DFT results

crystal; space group; system; functional; remark; result
wurtzite InSb; -; indium-site palladium, 5.56% Pd doping; r2SCAN; -; theoretical energy of the lowest unoccupied state relative to the highest occupied state 0.000 eV
HfPdAgAl; F-43m; (110) surface, 9.1 Å film; HSE06; -; theoretical bandgap energy 0.00 eV
trigonal Sc3HfC2Sb2; #156; (11-20) surface plane, d_slab = 6.7 Å; HSE06; doubtful: the gap is so narrow that the bands may be crossed or inverted; theoretical minimum direct energy gap 0.262 eV
B2 MnPd; Pm-3m; V substituting for Mn, 1 in 16; r2SCAN; "not the ground state; doubtful: the run may have ended in a false, metastable or unconverged electronic or spin state"; "DOS within ~0.4 eV of EF 0.489 states/eV per atom; degree of spin polarisation around EF -16.29 %; M_tot per cell 72.18 μ_B"
cubic hafnium aluminum nitride Hf6Al2N; #225; neutral nitrogen vacancy defect, 36-atom supercell, referenced to the pure elements; MACE-MPA-0 (machine-learned potential); -; ΔEf 3.27 eV
rhombohedral Cd7Se6Te; #160; neutral cadmium vacancy defect (site 7 of 7), 42-atom supercell, referenced to the pure elements; LAK; doubtful: it includes the strain energy of another functional's geometry; ΔEf 3.81 eV
orthorhombic Ta-W-Mo compound Ta3WMo8; #71; -; r2SCAN+rVV10; -; DOS within ~0.4 eV of EF 0.444 states/eV per atom
Co7Cu3; P3m1; -; HSE06; doubtful: the cell isn't fully relaxed; formation energy from the elements -0.02 eV/atom
tetragonal copper chromium selenide Cu2CrSe4; #121; two-dimensional (2D) nanosheet, 2L; LDA; -; electron affinity 4.83 eV
Cu3AgSi2Se6; P1; -; PET-OMat-S (machine-learned potential); -; "transverse elastic wave velocity in the polycrystal 2.071 km s⁻¹; Debye characteristic temperature from elastic data 245.8 K"
CaV2O6; C2/m; Ta substituting for Ca, 25% Ta; HSE06; -; M_tot per cell 3 μ_B
Sb2AsS2; C2/m; Rh substituting for Sb (3-fold site), 1 in 12; PET-OMAD-S+D3(BJ) (machine-learned potential); -; energy of substitution 0.78 eV
tetragonal strontium chromium nickel phosphide SrCrNiP2; #119; (100) surface plane, d_slab = 3.8 Å; LDA; -; net magnetization 0.40 μ_B/atom
monoclinic mercury zinc telluride Hg4Zn3Te7; #8; mercury-site copper (site 4 of 4), substitution level 1/12; r2SCAN+D3(BJ); -; energy of substitution 0.22 eV
orthorhombic Zr-Rh-In-Ga compound Zr2Rh2InGa; #38; -; HSE06; -; theoretical bandgap energy 0.00 eV
In6AlP4As3; Cm; neutral As-on-P antisite (site 4 of 4), 42-atom cell, from the pure elements; r2SCAN; -; ΔEf 0.06 eV